intermetallic Ti2W5 (space group Fmmm, #69)
functional: PET-OMAD-S (machine-learned potential)
lowest zone-centre optic mode frequency (negative when imaginary): 36.76 cm⁻¹